* O_i near the a-HfO$_{2}$/a-InGaZn$_{4}$O$_{7}$ interface, 5.1 Å into the amorphous InGaZn4O7 from interface 2, bonded to 2 Ga + 2 Zn at charge 0, bonded to 2 Ga + 2 Zn at charge -2, Fermi level at the VBM of amorphous InGaZn4O7, against O2 molecules: hybrid DFT (HSE06) (remark: one site in one model; the defect moves or rebonds away from this site; not checked against measurements) formation energy (charge 0) 0.85 eV, formation energy (charge -1) 2.89 eV, formation energy (charge -2) 4.31 eV
* NH$_{2}$NH adsorbed on the Ru(0001) surface precovered with 5.9 × 10^14 CH$_{3}$/cm², surface cell area 1.02 nm²: r2SCAN+rVV10//rev-vdW-DF2 (remark: the same calculation in rev-vdW-DF2 missed its lab check on clean surfaces) formation energy (against NH3(g) and H2(g)) 0.70 eV, change in adsorption energy from the clean surface (positive if weaker) 0.65 eV
* interstitial carbon close to the interface of SiO$_{2}$ with the (1$\bar{1}$00) face of 4H-SiC, 1.2 Å into the amorphous SiO2 from interface 2, bonded to 1 C + 3 Si at charge +2, bonded to 4 Si at charge -2, Fermi level at the VBM of 4H-SiC, against graphite: DFT (r2SCAN) (remark: one site in one model; includes a wider rearrangement of the stack; the defect moves or rebonds away from this site; not converged with the cell's size; not checked against measurements) formation energy (charge 0) 2.52 eV
* O-site Cl in amorphous Ga-Zn mixed oxide ([Ga]:[Zn] = 5:1), O site, d(O–Ga) = 1.81, 1.92 Å and d(O–Zn) = 2.02 Å in the pristine structure, E$_{F}$ = E$_{CBM}$, chemical potentials from ½Cl$_{2}$ and ½O$_{2}$: DFT (r2SCAN) (remark: a learned potential made the glass; not checked against measurements; one site in one model; the ion has left its site, so it's more like an interstitial near a neutral vacancy; includes a lasting rearrangement of the glass) formation energy (charge -1) 3.29 eV